Within DFT (PBEsol), Mg2RhH2 in I4/mmm is found to have a ratio of the highest to the lowest resistivity by direction of 1.35, a phonon-limited resistivity at 300 K along the best direction of 18.10 μΩ cm and a resistivity at 300 K of a square wire 8 nm wide of 29.3 μΩ cm.